Calculated properties

When an ultrathin sheet of ordered MoTe1.5Se0.5 is calculated with sX-LDA (remark: doubtful), the ionization energy is 5.2 eV.